Computed values

crystal & symmetry & system & functional & remark & result & measured \\
\hline
Sc$_{4}$AlN$_{5}$ & Pmn2$_{1}$ & - & r²SCAN & - & average volume per atom 11.2 Å^3/atom & - \\
BiTi2O6 & P-1 & - & r2SCAN+rVV10 & - & average volume per atom 12.2 Å^3/atom & - \\
NaGaSn & P6$_{3}$mc & - & r2SCAN+rVV10 & - & bulk modulus 44 GPa & - \\
CaAl2HfO6 & I41/a & - & r²SCAN & - & average volume per atom 11.1 Å^3/atom & - \\
InVTe$_{3}$ & P2$_{1}$/m & - & PET-OMat, harmonic, on a structure that the potential relaxed and DFT didn't & - & lowest zone-center optical phonon frequency (MLIP, imaginary shown as negative) 27 cm-1; highest Γ-point phonon frequency without LO-TO splitting (machine-learning potential) 246 cm-1; lowest vibrational wavenumber among modes that double the unit cell (machine-learned force field, negative when imaginary) 13 cm-1; frequency of the most unstable phonon mode with a machine-learned interatomic potential (negative, or 0 if all modes are stable) 0 cm-1; highest phonon frequency from a machine-learned interatomic potential 246 cm-1; MLIP-predicted mean phonon wavenumber 118 cm-1 & - \\
Ti$_{5}$Ge & Cmcm & - & r²SCAN & - & total magnetic moment per atom 0.01 Bohr magnetons per atom & - \\
NiNbF8 & C2/m & - & r2SCAN+U+rVV10 & the magnetic order is undecided & largest atomic magnetic moment 1.01 μB; J$_{s}$ 0.00 T; energy change from FM to the most stable non-FM ordering 0.0 meV per magnetic atom & - \\
Ni$_{2}$MoS$_{5}$ & C2/m & - & r2SCAN+rVV10 & - & largest atomic magnetic moment 0.80 μB; J$_{s}$ 0.01 T; absolute spin polarisation at the Fermi level 38 % & - \\
TiW4SiB2 & I4/mcm & - & r²SCAN & - & average volume per atom 12.5 Å^3/atom & - \\
BaMoO$_{3}$ & P6$_{3}$/mmc & - & r²SCAN & - & density ρ 6.85 g/cc; E$_{hull}$ (compound itself excluded from the hull) 20 meV atom⁻¹; atomization energy per atom 5.86 eV/atom; total density of states (TDOS) at E$_{F}$ 0.30 per eV per atom & BaMoO3 (perovskite type, Pm-3m): density 7.079 g/cm³ (X-ray cell volume) \\
Zn$_{2}$O(CN$_{2}$) & P-4m2 & - & PET-MAD, harmonic, on a structure that the potential relaxed and DFT didn't & - & lowest zone-center optical phonon frequency (MLIP, imaginary shown as negative) 113 cm-1; highest Γ-point phonon frequency without LO-TO splitting (machine-learning potential) 2140 cm-1; lowest vibrational wavenumber among modes that double the unit cell (machine-learned force field, negative when imaginary) 27 cm-1; frequency of the most unstable phonon mode with a machine-learned interatomic potential (negative, or 0 if all modes are stable) 0 cm-1; highest phonon frequency from a machine-learned interatomic potential 2229 cm-1; MLIP-predicted mean phonon wavenumber 477 cm-1 & - \\
BaLa$_{5}$Ga$_{3}$ & P1 & - & r²SCAN & - & average volume per atom 33.7 Å^3/atom & - \\
WFeBi$_{2}$ & P-3m1 & - & r2SCAN+rVV10 & - & average volume per atom 24.6 Å^3/atom & - \\
LiAgSn$_{2}$F$_{10}$·2H$_{2}$O & P1 & (1-10) slab & r²SCAN & perhaps lowered by a distortion & specific surface energy 0.25 J/m2 & - \\
MgInO$_{2}$ & P4/nmm & - & r²SCAN & - & theoretical band gap E$_{g}$ 0.76 eV & - \\
TiMoCo$_{2}$Ge$_{2}$ & P-4m2 & (101) slab, ISPIN = 1 & r2SCAN+rVV10 & may be polar & specific surface energy 2.60 J/m2 & - \\